Simulation summary

Task: estimate the AM05 result for the Au_Cu defect in BaCu2O2 (I41/amd, No. 141) (1 in 12) (remark: doubtful: it includes the strain energy of another functional's geometry).
Answer: ΔE_sub 0.43 eV

Q: What does DFT-PBEsol give for a thin film exposing the (111) face of Br6Rb2Zr (about 12 Å thick (on the ordered crystal's own axes), with K for the outermost Rb)?
A: The E_vac − E_VBM is 6.44 eV.

Q: What does DFT-r2SCAN give for BeHg2Te3 (P3m1, No. 156)?
A: The cell length a is 4.423 Å and the unit-cell edge length c is 22.04 Å.

Task: estimate the r2SCAN+D3(BJ)+SOC result for the (100) surface plane of As2BGa2Sb (Imm2, No. 44) (9.7 Å film) (remark: doubtful: it includes the strain energy of another functional's geometry).
Answer: surface energy γ 0.91 J m-2

Task: estimate the DFT-HSE06 result for the N_S defect (site 2 of 3) in GeS5Sc5 (C2/m, No. 12) (1 in 20).
Answer: ΔE_sub 1.53 eV

Task: estimate the DFT-HSE06 result for S substituting for O (site 7 of 8) in SrZrP2O8 (P-1) (1 in 32).
Answer: cell length a 5.193 Å, b-axis length 7.925 Å, unit-cell edge length c 8.017 Å, average nearest-neighbor distance at the doped site 1.985 Å and lattice volume change on a per-atom basis 3.085 %

Task: estimate the DFT-r2SCAN result for CuGe2O7Sr2 (P-421m, No. 113).
Answer: cell length a 8.296 Å, unit-cell edge length c 5.208 Å, ρ_calc 4.597 g cm⁻³, average nearest-neighbour interatomic distance 1.899 Å and shortest interatomic distance d_min 1.723 Å

Q: What does r2SCAN+SOC give for the (010) surface plane of Ag2Au6Ge (Cmmm, No. 65) (14.1 Å film)?
A: The E_vac − E_F is 4.94 eV.

Q: What does HISS give for a (11-20) film of SrAlSiH (about 8 Å thick, with F for the outermost H)?
A: The CBM depth below vacuum is 3.01 eV.

Q: What does DFT-r2SCAN give for NaCu2CaYS4 (P-42m)?
A: The CBM effective mass is 0.36 mₑ.

Task: estimate the DFT-HSE06 result for the Al_Be defect in BeNaP (P-6m2, No. 187) (1 in 12).
Answer: calculated largest gap near E_F 1.028 eV and calculated energy gap between occupied and unoccupied states 0.000 eV

Task: estimate the PET-OMat-S (machine-learned potential) result for the Ge_Bi defect in AlBiO3 (P4mm, No. 99) (1 in 8).
Answer: ΔE_sub 0.90 eV